Calculated properties

Calculations on the (010) face of La-Pt-Au-Al compound La2PtAuAl6 (Cm) (4.3 Å thick) with MACE-MPA-0 (machine-learned potential) yield a surface formation energy of 1.15 J/m2.

With PBEsol, we obtain for the (010) face of CKNS (Pbcm) (13.1 Å thick) a surface formation energy of 0.18 J/m2.

Calculations on the (101) face of Cu2TlTe2 (copper thallium telluride) (I4/mmm) (3.9 Å thick) with r2SCAN (remark: doubtful: it includes the strain energy of another functional's geometry) yield a surface formation energy of 0.25 J/m2.

With LDA, we obtain for the (001) face of Cd3SSe2 (Immm) (11.8 Å thick) (remark: doubtful: it includes the strain energy of another functional's geometry) a surface formation energy of 0.63 J/m2.

With PBEsol, we obtain for the (11-20) face of zinc tin antimonide (ZnSnSb2) (R3m) (6.7 Å thick) a surface formation energy of 0.52 J/m2.

With revTPSS, we obtain for the (100) surface of BaSrHfZrO6 (I-4) (5.9 Å film) (remark: doubtful: it includes the strain energy of another functional's geometry) a surface formation energy of 1.04 J/m2.

Calculations on the (100) face of SZO (SrZrO3) (Pnma) (11.8 Å thick) with PBEsol (remark: doubtful: it includes the strain energy of another functional's geometry) yield a surface formation energy of 1.23 J/m2.

Calculations on the (10-10) face of Re-Co compound Re3Co (P63/mmc) (4.6 Å thick) with LDA yield a surface formation energy of 3.75 J/m2.

With PBE, we obtain for the (001) face of rock-salt lutetium bismuthide (Fm-3m) (15.5 Å thick) a surface formation energy of 0.49 J/m2.

Calculations on the (001) face of In2MoO6 (indium molybdenum oxide) (P42/mnm) (4.8 Å thick) with PBEsol (remark: doubtful: it includes the strain energy of another functional's geometry) yield a surface formation energy of 1.49 J/m2.

With PBE, we obtain for the (110) face of fcc calcium (Fm-3m) (9.6 Å thick) a surface formation energy of 0.53 J/m2.

With MACE-MPA-0 (machine-learned potential), we obtain for the (110) face of Na2HgO2 (sodium mercury oxide) (I4/mmm) (4.9 Å thick) a surface formation energy of 0.23 J/m2.

With PBE, we obtain for the (11-20) surface of Be2YNbSi2 (P-3m1) (7.5 Å film) a surface formation energy of 1.66 J/m2.

With PBEsol, we obtain for the (001) face of ordered W0.5Mo0.5Si2 (I41/amd) (7.8 Å thick) a surface formation energy of 2.65 J/m2.

With r2SCAN, we obtain for the (100) face of ordered Zr0.5Ti0.5Si (P21/m) (5.1 Å thick) a surface formation energy of 1.87 J/m2.

Calculations on the (11-20) face of copper chromium disulfide (CuCrS2) (R3m) (6.9 Å thick) with PBEsol yield a surface formation energy of 0.75 J/m2.